DFT results

K2SnTe3 [Cmce]; the study of doping limits (r2SCAN, against HSE06's band edges); EC − EF at the n-type doping limit 0.36 eV; EF − EV at the p-type doping limit 0.02 eV; lower of the two doping limits, each measured into the gap from its band edge 0.02 eV
Rb2HgSnTe4 [I-42m]; r²SCAN (remark: no self-trapped carrier was found); self-trapped hole (STH) binding energy 0.00 eV
Zr2Nb3Re (11-23) [R-3m]; r²SCAN; surface energy σ 2.35 J m-2
Bi2MgTe4 [R-3m]; r2SCAN+rVV10; formation energy of the most stable exchange antisite pair 0.23 eV
AgReO4 [I41/a]; HSE06; calculated band gap 3.59 eV
Ta3Ga2N [P4132]; PBEsol; compression modulus 229 GPa
MgGa2SnN4 [I-42m]; derived from a search for surface states (r2SCAN) (remark: may differ on a face or cut of like energy); fraction of the bulk semilocal band gap retained at the surface 73 %
Na2B2Se7 [C2/c]; r²SCAN; formation energy per atom -0.51 eV atom⁻¹
Sr2Pt2Cd [Immm], (101) surface; r²SCAN; surface energy σ 0.80 J m-2
Ca2HfO4 (010) [Pbam], on: anion; r²SCAN; E_ads(H) on an anion 0.98 eV
RhCd12As23 [P1], (312) surface; r2SCAN+rVV10 (remark: may be polar); surface energy σ 0.64 J m-2
Ni4Nb2O9 (102) [Pbcn]; r²SCAN; surface energy σ 1.36 J m-2
MgNiSi2 (11-2) [P21/m]; the study of adsorption in BEEF-vdW (on RPBE's structures); standard deviation of the hydrogen adsorption energy over the BEEF-vdW ensemble 0.11 eV
orthorhombic Sr2Ge; r2SCANh; calculated lowest direct bandgap 1.04 eV; calculated band-gap energy (incl. SOC) 1.03 eV; theoretical density 4.07 g/cm3; energy above the convex hull of competing phases -61 meV per atom
NiFeS4 (10-2) [P21/c]; r²SCAN (remark: may be polar); surface energy σ 0.96 J m-2
Mg31MnO32 [Pm-3m]; harmonic phonons (r2SCAN, with PBEsol+U's Born charges); r2SCAN wavenumber of the lowest Γ-point optical phonon (negative when imaginary) 184 1/cm; r2SCAN wavenumber of the highest optical mode at Γ excluding the non-analytical term 631 1/cm; softest cell-doubling zone-boundary phonon in r2SCAN (imaginary frequencies given as negative) 120 1/cm; largest imaginary phonon frequency (r2SCAN, given as negative, 0 if none) 0 1/cm; ω_max (r2SCAN) 699 1/cm; centre of gravity of the r²SCAN vibrational density of states 396 1/cm